Calculated properties

According to r²SCAN+U, FeCo₂O₄ [Imma] (temp. 600 K) has a phonon frequency below which 50% of the heat is carried of 75 cm^-1 and a phonon frequency below which 90% of the heat is carried of 208 cm^-1.
According to r²SCAN+rVV10, BaSr5Te6 [C2/m] (at 300 K) has a phonon frequency below which 50% of the heat is carried of 51 cm^-1 and a phonon frequency below which 90% of the heat is carried of 87 cm^-1.
According to r²SCAN+rVV10, LaCaAsSe [R3m] (temp. 600 K) has a phonon frequency below which 50% of the heat is carried of 65 cm^-1 and a phonon frequency below which 90% of the heat is carried of 117 cm^-1.
According to r²SCAN+rVV10, ZnCa₂SbAs [P2₁/m] (temp. 300 K) has a phonon frequency below which 50% of the heat is carried of 38 cm^-1 and a phonon frequency below which 90% of the heat is carried of 103 cm^-1.